First-principles data

monoclinic SrGaF5 (C2/c) was studied in PBEsol (remark: doubtful), where its orientationally averaged effective hole mass (harmonic average) equals 6.987 m0.

Within PBEsol, cubic LaCrF6 (Fm-3m) (remark: doubtful) is found to have an orientationally averaged effective hole mass (harmonic average) of 8.081 m0.

trigonal FrK2H3 (P-3m1) was studied in r²SCAN, where its orientationally averaged effective hole mass (harmonic average) equals 0.836 m0.

tetragonal Pb5MgTeSe3S2 (I4mm) was studied in N12, where its orientationally averaged effective hole mass (harmonic average) equals 0.163 m0.